Calculated properties

r2SCAN-D4//PBE0-D3(BJ) predicts that the gas-phase reaction Pt(MeCp)Me3 + NH3 → Pt(MeCp)Me2(NH2) + CH4 (remark: not checked against measurements) has an enthalpy change of the reaction at 298 K of 11.6 kJ/mol. PW6B95-D3(BJ)//ωB97X-D3(BJ) predicts that the gas-phase ligand-exchange reaction IrF6 + Al(C2H5)3 → Ir(C2H5)F5 + Al(C2H5)2F (remark: not checked against measurements; strong spin-orbit coupling is left out) has a ΔH of reaction at 298 K of -232.4 kJ/mol. r2SCAN-D4//PBE0-D3(BJ) gives the gas-phase reaction MgMe2 + H2O → MgMe(OH) + CH4 (remark: not checked against measurements) an enthalpy change of the reaction at 298 K of -142.0 kJ/mol. ωB97M(2)//PBE0-D3(BJ) predicts that the gas-phase reaction Ni(acac)2 + H2 → NiH(acac) + Hacac (acac: acetylacetonato) (remark: not checked against measurements; a ground state's spin is unsure) has an enthalpy change of the reaction at 298 K of 202.0 kJ/mol. RPBE//PBE0-D3(BJ) gives the gas-phase reaction Al(CH2CHCH2)I2 → Al(CH2CHCH2)I + I (remark: not checked against measurements) a molar reaction enthalpy at 298 K of 275.6 kJ/mol. CCSD(T)//ωB97X-D3(BJ) predicts that the gas-phase abstraction reaction of TiI4 with CH3 to give TiI3 and CH3I (remark: the same calculation in ωB97M-V missed its lab check on transition metals' reaction enthalpies) has a ΔH of reaction at 298 K of 12.0 kJ/mol. ωB97M-V//PBE0-D3(BJ) gives the gas-phase reaction CoCp(CO)2 + NH3 → Co(NH2)(CO)2 + CpH (remark: not checked against measurements; unsure, as CCSD(T) disagrees; a ground state's spin is unsure) an enthalpy change of the reaction at 298 K of 171.6 kJ/mol, a Gibbs energy change on reaction at 298 K and 1 bar of 152 kJ/mol, a Gibbs energy change on reaction at 500 K and 1 bar of 138 kJ/mol and a Gibbs energy change on reaction at 700 K and 1 bar of 124 kJ/mol. r2SCAN-D4//ωB97X-D3(BJ) gives the gas-phase protolysis Zn(C2H5)2 + HI → Zn(C2H5)I + C2H6 a ΔH of reaction at 298 K of -189.6 kJ/mol. ωB97M(2)//PBE0-D3(BJ) gives the gas-phase reaction AlH2(acac) → AlH(CH3C(O)CHC(CH2)O) + H2 (acac: acetylacetonate) (remark: the same calculation in ωB97M-V missed its lab check) a molar reaction enthalpy at 298 K of 115.3 kJ/mol. ωB97M-V//ωB97X-D3(BJ) gives the gas-phase ligand exchange CoCp2 + AlCl3 → CoCpCl + AlCpCl2 (remark: not checked against measurements) a ΔH of reaction at 298 K of 44.8 kJ/mol, a molar Gibbs energy change on reaction at 100 °C and a pressure of 1 bar of 28.9 kJ/mol, a molar Gibbs energy change on reaction at 200 °C and a pressure of 1 bar of 25.1 kJ/mol, a molar Gibbs energy change on reaction at 300 °C and a pressure of 1 bar of 21.4 kJ/mol and a molar Gibbs energy change on reaction at 400 °C and a pressure of 1 bar of 17.7 kJ/mol. CCSD(T)//PBE0-D3(BJ) gives the gas-phase reaction Al(OiPr)3 → Al(OH)(OiPr)2 + propene (remark: not checked against measurements) an enthalpy change of the reaction at 298 K of 53.8 kJ/mol. PBE0-D3(BJ) gives the gas-phase reaction AlH3 → AlH + H2 (remark: not checked against measurements) an enthalpy change of the reaction at 298 K of 128.7 kJ/mol and an entropy change of the reaction at 298 K and 1 bar of 111 J/(mol K).